hybrid DFT (HSE06) gives CaTm2O4 (space group Pnma) an ε_s of 28.8.